Computed values

Crystal  Symmetry  Case  Theory  Remark  Result
Si2CGe  No. 156  -  PET-OMAD-S (machine-learned potential)  -  volume 15.0 Å³ per atom
MgZnO2  No. 8  neutral point defect V_Mg (site 1 of 2), 36-atom cell, from the pure elements  GGA-PBEsol  -  defect formation energy 8.14 eV
molybdenum monophosphide (MoP)  No. 194  (10-10) facet, 11.0 Å film  LDA  -  N(E) within ~0.2 eV of EF 0.507 states/eV per atom
Sn3SSe5  -  point defect Sb_Se (site 3 of 5) in a sheet, 1 in 15  WC  doubtful  cell spin magnetic moment 0.963 μB